crystal	symmetry	system	functional	result
Li₁₂Al₁₃O₂₆	R3̄	neutral oxygen vacancy defect, under oxygen-rich conditions	r2SCAN	E_f 0.37 eV
ZrCu2Cd	Fm-3m	-	r2SCAN	bulk modulus 127 GPa